Simulation summary

When a CdTe(100) [F4̄3m]/SnSe(010) [Cmcm] stack is calculated with r2SCAN+rVV10, the ideal work of separation is 0.381 J m-2, the shortest film–substrate distance is 3.00 angstrom and the dipole potential step across the interface is 0.556 eV.
We ran r2SCAN on the (110) surface of ZrCuSiP in P4/nmm and found that its γ_surf is 1.70 J m-2.
We ran r2SCAN+rVV10 with HSE06 band edges on Lu₂SiO₅(201̄) [C2/c] contacted by Ti₂O(101̄0) [P3̄m1] (remark: this method failed a lab check: a barrier's change between two metals on one substrate) and found that its Schottky barrier to the conduction band is 1.57 eV and its Schottky barrier to the valence band is 4.94 eV.
When an AlInP₂(100) [P4̄m2] [zincblende (110)]/BaMoO₄(001) [I4₁/a] stack, fit 2 is calculated with r2SCAN+rVV10, the ideal work of separation is 0.873 J m-2, the shortest film–substrate distance is 1.84 angstrom and the dipole potential step across the interface is 1.65 eV.